Computed values

Within r2SCAN+rVV10, C7H4O2SZn [C2/c, no. 15] is found to have an elastic constant (C11) of 30.0 GPa, an elastic constant (C12) of 5.6 GPa, an elastic constant (C13) of 6.8 GPa, an elastic constant (C22) of 16.5 GPa, an elastic constant (C23) of 3.3 GPa and an elastic constant (C33) of 26.2 GPa.
MnGaAlSe4 [I-4, no. 82] was studied in r2SCAN+rVV10, where its elastic constant (C11) equals 59.6 GPa, its elastic constant (C12) equals 28.0 GPa, its elastic constant (C13) equals 35.6 GPa, its elastic constant (C33) equals 60.1 GPa, its elastic constant (C44) equals 33.1 GPa and its elastic constant (C66) equals 27.2 GPa.